## La6GeAs3S2 (C2/m)
r²SCAN+rVV10 results
elastic tensor component C46: -8.9 GPa

## Hg2MgTe3 (Cc)
r²SCAN+rVV10 results
elastic tensor component C11: 62.3 GPa
elastic tensor component C12: 32.3 GPa
elastic tensor component C13: 28.7 GPa
elastic tensor component C22: 62.6 GPa
elastic tensor component C23: 28.8 GPa
elastic tensor component C33: 67.5 GPa

## TaPd4In (C2/m)
DFT (r2SCAN) results
elastic tensor component C46: -17.1 GPa

## Ba3YPtRuO9 (C2/m)
DFT (r2SCAN) results
elastic tensor component C11: 195 GPa
elastic tensor component C12: 74.3 GPa
elastic tensor component C13: 82.1 GPa
elastic tensor component C22: 198 GPa
elastic tensor component C23: 81.5 GPa
elastic tensor component C33: 205 GPa

## EuK2GeSe5 (P2_1/c)
r²SCAN+rVV10 results
elastic tensor component C11: 55.1 GPa
elastic tensor component C12: 13.3 GPa
elastic tensor component C13: 23.6 GPa
elastic tensor component C22: 52.8 GPa
elastic tensor component C23: 13.7 GPa
elastic tensor component C33: 48.2 GPa

## Al11W4 (P-1)
DFT (r2SCAN) results
elastic tensor component C11: 272 GPa
elastic tensor component C12: 46.2 GPa
elastic tensor component C13: 86.5 GPa
elastic tensor component C22: 299 GPa
elastic tensor component C23: 77.6 GPa
elastic tensor component C33: 284 GPa

## Sr2Ca2Pd3 (C2/m)
DFT (r2SCAN) results
elastic tensor component C11: 45.1 GPa
elastic tensor component C12: 37.9 GPa
elastic tensor component C13: 25.3 GPa
elastic tensor component C22: 76.1 GPa
elastic tensor component C23: 39.2 GPa
elastic tensor component C33: 43.6 GPa

## InGa3As4 (P-43m)
r²SCAN+rVV10 results
elastic tensor component C11: 108 GPa
elastic tensor component C12: 51.4 GPa
elastic tensor component C44: 52.6 GPa